Task: estimate the DFT (PBEsol) result for Al2B3N5 (C2) ((001) plane strained biaxially by +3%).
Answer: volume 7.9 Å³/atom